First-principles data

isolated Ni atom on TiN(111) capped with a complete layer of O on the lattice sites of the next N layer / r²SCAN+rVV10 (remark: an idealized termination) / distance to the closest O atom at the energetically most favorable site: 1.92 Å / height above the topmost atom of the clean surface at the most stable adsorption site: 0.77 Å / atoms-in-molecules (AIM) charge at the lowest-energy site: 0.62 e / adatom local spin magnetic moment, magnitude, by Hirshfeld analysis at the energetically most favorable site: 0.00 μB